## the reaction CH3CHCHC* → CH3CCHC* + H* on Sc/Si-terminated ScSi(010) (axes c < a < b)
rev-vdW-DF2 results
remark: not checked against measurements
reaction energy (each species adsorbed separately): -0.10 eV

## θ-aluminum oxide (C2/m), diffusion of interstitial cobalt, path: the lowest for long-range travel along one line, charge 0
r2SCAN results
remark: a rival form or path lies close; the supercell may bias an open shell's anisotropy; not checked against measurements
migration barrier at a hydrostatic volume change of -1.5%: 0.100 eV
migration barrier at a hydrostatic volume change of +1.5%: 0.096 eV
migration barrier at -2% biaxial strain in the (001) plane: 0.116 eV
migration barrier at +2% biaxial strain in the (001) plane: 0.061 eV
migration barrier at -1% strain under uniaxial stress along [100]: 0.096 eV
migration barrier at +1% strain under uniaxial stress along [100]: 0.105 eV

## the reaction Ti(N(CH3)2)2Cl2* → Ti(N(CH3)2)Cl2* + N(CH3)2* on Si-terminated C54-TiSi2(111) precovered with 8.8 Si per nm², 1.36 nm² cell
harmonic transition-state theory on r2SCAN+rVV10//rev-vdW-DF2 results
remark: the same calculation in rev-vdW-DF2 missed its lab check on clean surfaces' barriers; DFT didn't follow the whole path; may be too fast, as any rise to the separated fragments isn't counted
log10 of the forward rate constant in s⁻¹ (200 °C): 9.4
log10 of the forward rate constant in s⁻¹ (300 °C): 9.9
log10 of the forward rate constant in s⁻¹ (400 °C): 10.2
log10 of the reaction probability per collision from the gas (300 °C): -1.3

## water attack on Si(OH)₃-F with Si–F bond rupture in aqueous media, associative pathway in pure water, 2 extra explicit H2O
DLPNO-CCSD(T)/CBS//B3LYP-D4 plus ωB97M-V/SMD solvation results
remark: this method missed its lab check; in ωB97M-V/SMD it lies below a neighboring minimum, so is no barrier from that side
Gibbs energy of the second transition state relative to the separated reactants (2 H transfers, 25 °C): 75.9 kJ/mol

## dimer-reconstructed clean (100) surface of germanium, p(2×2) with buckled dimers, etch step (*Ge)2(*GeI)GeI → the surface without it + GeI2(g) (GeI2 leaving, with its neighbour's I; once the site has reacted with 1 I2), 1.28 nm² surface cell
HSE06-D3(BJ)//r2SCAN+rVV10 results
remark: r2SCAN+rVV10 missed its lab check on barriers; a structure isn't fully relaxed; for the first to leave a perfect terrace; the products lie above the transition state; the saddle covers only part of the step
activation barrier: 1.70 eV

## chlorine incorporated in place of oxygen in an amorphous InGaZnO₄ network quenched at 3 kelvin per picosecond, where the removed O had bonds to Ga (1.88 Å), Zn (2.02 and 2.10 Å) and In (2.29 Å)
HISS results
remark: a learned potential made the glass; not checked against measurements; one site in one model; includes a lasting rearrangement of the glass
Fermi level, counted upwards from the conduction band minimum, at which the ion takes two electrons and parts into a neutral O vacancy and a distant ion (charge +1): 0.34 eV

## amorphous Ga-Zn-O with Ga:Zn = 1:5, O atom (bonded to 4 Zn; 3.09 Å from the defect) at an O vacancy (charge 0; the missing O was bonded to 4 Zn; nearest metals Zn at 1.6 Å, Zn at 1.7 Å, Zn at 1.7 Å, Zn at 2.0 Å and Zn at 3.1 Å)
HSE06 on r2SCAN geometries results
remark: such values missed their lab check; a learned potential made the glass
quadrupole coupling C_Q of ¹⁷O: 1.74 MHz

## β-silicon nitride, defect pair of an oxygen atom occupying a nitrogen lattice site and hydrogen in an interstitial position (O_N–Hᵢ), N sublattice position coordinated by 3 Si atoms, mean separation 1.74 Å, total spin magnetization 1 μB (charge state -1), 0 μB (charge state -2), metastable state of the -1 defect
HISS results
remark: one charge is never the lowest (negative U); it has rearranged away from the named sites; the pair isn't bound at some charges; one vibration describes it poorly; such values missed their lab check
Huang Rhys factor (charge -1, from the geometry of charge -2): 35
effective phonon energy (charge -1, along the -1/-2 configuration coordinate): 54 meV
Huang Rhys factor (charge -2, from the geometry of charge -1): 46
effective phonon energy (charge -2, along the -1/-2 configuration coordinate): 44 meV
emission width at 0 K (hole capture at charge -2): 0.53 eV

## O vacancy with 2 N in place of 2 O beside it near the interface of monoclinic HfO2(001) on amorphous SiO2, distance to interface 1 = 0.2 Å, in m-HfO₂
r2SCAN results
remark: one site in one model; involves a charge at which two N have bonded as N2 or its anion; the defect moves or rebonds away from this site; includes a wider rearrangement of the stack; its depth differs with its charge; the same calculation in HSE06 missed its lab check
transition level above valence band of monoclinic HfO2 (+6/+2): 1.44 eV

## W(110), with half a layer of O in threefold hollows (2×1), after adsorbing 10.6 F per nm², removal of one surface atom as WF5(g), 1.13 nm² cell
rev-vdW-DF2//r2SCAN+rVV10 results
remark: not checked against measurements; a rebuilt layer, which a real surface needn't reach; an upper bound
removal energy (at the easiest site found, with any ligands taken from the surface): 2.12 eV

## elementary step HCOOH* → CHOH* + O* on Ir(211) precovered with 1.6 cyclopentadienyl groups per nm², surface cell area 1.82 nm²
harmonic transition-state theory on rev-vdW-DF2 results
remark: this method missed its lab check on clean surfaces' barriers; any barrier to entering the layer is left out
log10 of the reaction probability per collision from the gas (300 °C, if the layer doesn't block it): -0.6

## (CH₃)₃CN dissociation step Mo((CH₃)₃CN)2(N(CH₃)₂)2* → Mo((CH₃)₃CN)(N(CH₃)₂)2* + (CH₃)₃CN* on Mo(110), CH₃ precoverage 5.7 nm⁻², surface cell area 1.75 nm²
optB88-vdW//rev-vdW-DF2 results
remark: the same calculation in rev-vdW-DF2 missed its lab check on clean surfaces' barriers; getting through the layer probably has a higher barrier
activation barrier from the adsorbed reactant: 0.78 eV
energy of the transition state relative to the gas-phase reactant: -0.35 eV